DFT results

Calculations on VRuGe in P-6m2 with PET-MAD-S 1.6 (machine-learned potential) (remark: without LO-TO splitting) yield a highest optical phonon frequency at Γ of 280 cm⁻¹.
Calculations on Nb<sub>3</sub>Te<sub>2</sub> in I4/mmm ((001)-plane biaxial strain: +1%) with rVV10 (remark: without LO-TO splitting) yield a highest optical phonon frequency at Γ of 252 cm⁻¹.
With PBEsol, we obtain for Y<sub>4</sub>MgAg in P4/mmm (remark: without LO-TO splitting) a highest optical phonon frequency at Γ of 219 cm⁻¹.
Calculations on BiSb<sub>3</sub>STe<sub>5</sub> in Pm (under uniaxial strain of +1.2% in the [001] direction) with SevenNet-0+D3(BJ) (machine-learned potential) (remark: without LO-TO splitting) yield a highest optical phonon frequency at Γ of 172 cm⁻¹.